First-principles data

formula, space group, case, functional, workfunction [eV]
Hf2MnRh, P4/mmm, "(110) surface, 8.9 Å film", DFT (PBEsol), 4.3